Relaxed structures from a DFT study of the ligand transfer F* + HBr → Br* + HF, which hands Br to the added Al atom (originally bonded to 5 F) on α-AlF3(01-12) with one added AlF3 unit

They can include metastable forms and reference structures, such as a clean host or a free molecule. Learned potentials proposed many of the starting structures, and made any amorphous part.

A slab (Al49BrF147H), relaxed in r2SCAN+rVV10 with the first 56 atoms held:
198
Lattice="13.872 0 0 0.5614 13.8607 0 0 0 25" pbc="T T F"
F 6.68 0.451 6
F 13.616 0.451 6.001
F 3.353 3.916 6
F 10.285 3.914 6.001
F 6.958 7.379 6.001
F 13.898 7.383 6
F 3.633 10.847 6
F 10.57 10.849 6
F 1.965 0.369 7.363
F 8.901 0.369 7.363
F 3.991 1.794 7.396
F 10.927 1.794 7.397
F 5.574 3.834 7.363
F 12.509 3.834 7.362
F 0.663 5.26 7.395
F 7.6 5.259 7.396
F 2.246 7.3 7.363
F 9.181 7.299 7.362
F 4.272 8.725 7.396
F 11.207 8.725 7.395
F 5.854 10.765 7.363
F 12.791 10.765 7.363
F 0.944 12.19 7.396
F 7.88 12.19 7.396
Al 0.153 0.141 7.579
Al 7.089 0.141 7.579
Al 3.762 3.606 7.579
Al 10.697 3.606 7.58
Al 0.434 7.072 7.579
Al 7.37 7.071 7.579
Al 4.042 10.536 7.579
Al 10.978 10.537 7.579
Al 3.605 0.18 7.966
Al 10.541 0.18 7.967
Al 0.277 3.646 7.966
Al 7.214 3.645 7.967
Al 3.886 7.111 7.966
Al 10.822 7.111 7.965
Al 0.559 10.576 7.966
Al 7.494 10.576 7.966
F 6.93 1.913 8.076
F 13.866 1.913 8.076
F 2.002 3.298 8.083
F 8.938 3.297 8.086
F 3.603 5.378 8.076
F 10.539 5.378 8.075
F 5.611 6.763 8.085
F 12.546 6.763 8.082
F 7.211 8.843 8.075
F 14.147 8.843 8.077
F 2.283 10.227 8.084
F 9.219 10.228 8.083
F 3.883 12.308 8.076
F 10.819 12.308 8.077
F 5.891 13.693 8.084
F 12.827 13.693 8.084
F 4.097 3.344 9.443
F 0.809 6.844 9.409
F 7.741 6.81 9.428
F 4.417 10.253 9.419
F 11.347 10.271 9.432
F 8.043 13.731 9.422
F 11.019 3.369 9.466
F 1.083 13.768 9.453
F 3.294 0.619 9.603
F 10.244 0.607 9.62
F 13.866 4.034 9.6
F 6.975 4.075 9.622
F 3.561 7.531 9.613
F 10.506 7.523 9.62
F 7.183 10.996 9.619
F 14.116 10.953 9.625
F 4.565 12.387 10.832
F 5.479 0.592 10.854
F 12.408 0.601 10.933
F 7.652 2.007 10.898
F 4.267 5.469 10.881
F 11.2 5.488 10.944
F 5.72 7.527 10.87
F 12.651 7.584 10.9
F 7.867 8.946 10.899
F 2.403 10.969 10.89
F 9.339 11 10.902
F 11.498 12.407 10.879
F 0.699 2.01 11.037
F 2.135 4.057 11.01
F 0.944 8.934 10.965
Al 7.227 0.276 11.139
F 9.08 4.082 11.062
Al 0.529 7.209 11.134
Al 7.466 7.202 11.146
Al 4.155 10.656 11.133
Al 0.289 0.252 11.21
Al 3.901 3.724 11.198
Al 10.827 3.74 11.238
Al 11.092 10.674 11.152
Al 3.761 0.258 11.302
Al 10.69 0.278 11.347
Al 0.387 3.767 11.315
Al 4.006 7.191 11.343
Al 7.348 3.738 11.375
F 13.949 5.535 11.447
Al 10.939 7.22 11.367
Al 0.688 10.663 11.377
Al 7.624 10.674 11.358
F 5.622 3.345 11.512
F 12.537 3.354 11.524
F 3.505 2.004 11.638
F 7.069 5.507 11.618
F 2.248 6.862 11.597
F 9.182 6.896 11.62
F 3.766 8.961 11.614
F 10.677 8.987 11.625
F 12.802 10.34 11.636
F 5.87 10.351 11.62
F 7.381 12.44 11.62
F 14.307 12.401 11.584
F 2.587 13.761 11.588
F 9.498 13.796 11.619
F 10.416 2.023 11.655
F 6.923 0.734 12.893
F 3.845 4.174 12.939
F 14.093 7.502 12.926
F 7.138 7.665 12.887
F 3.843 11.133 12.876
F 10.795 11.16 12.904
F 13.887 0.509 12.963
F 0.53 3.863 13.049
F 10.764 4.167 13.022
F 4.797 13.749 12.989
F 7.569 3.469 13.112
F 4.399 6.93 13.058
F 11.31 6.973 13.092
F 1.066 10.424 13.117
F 8.001 10.4 13.088
F 11.621 13.801 13.071
F 2.206 0.643 14.222
F 4.358 2.04 14.309
F 11.247 2.092 14.329
F 2.342 7.53 14.336
F 9.272 7.587 14.413
F 4.511 9.049 14.399
F 11.45 9.094 14.435
F 5.979 11.017 14.442
F 8.14 12.532 14.409
Al 7.311 0.402 14.541
F 9.075 0.604 14.523
F 2.254 3.364 14.503
F 7.813 5.607 14.467
Al 7.532 7.339 14.54
Al 4.24 10.781 14.521
F 12.935 11.048 14.483
Al 0.617 7.324 14.6
Al 11.192 10.828 14.555
F 1.282 12.516 14.577
Al 3.919 0.344 14.72
Al 0.459 0.408 14.714
F 13.912 2.134 14.676
Al 3.981 3.783 14.707
F 5.715 4.075 14.716
Al 10.881 0.391 14.839
Al 0.564 3.81 14.845
Al 10.947 3.835 14.793
F 9.226 3.466 14.9
F 12.71 4.223 14.902
Al 4.095 7.282 14.879
Al 11.025 7.332 14.92
Al 7.752 10.782 14.922
Al 7.482 3.845 14.976
F 0.935 5.595 14.964
Al 0.833 10.789 14.977
F 5.665 0.047 15.125
F 3.726 5.507 15.081
F 5.899 7.017 15.116
F 12.835 7.035 15.119
F 2.639 10.464 15.146
F 9.557 10.519 15.12
F 4.121 12.465 15.113
F 12.62 0.067 15.159
F 7.167 2.009 15.198
F 10.678 5.559 15.151
F 0.517 8.975 15.156
F 7.421 8.991 15.155
F 11.078 12.49 15.205
F 1.074 0.832 16.39
F 3.495 0.854 16.373
F 3.602 3.273 16.429
F 3.748 7.721 16.449
F 10.63 0.986 16.486
F 11.077 3.245 16.543
F 1.037 3.392 16.549
F 10.745 7.782 16.499
F 7.464 11.235 16.497
H 10.853 2.2 16.624
F 7.445 4.212 16.598
F 0.525 11.115 16.578
Al 2.294 2.097 17.002
Br 2.319 2.017 19.222
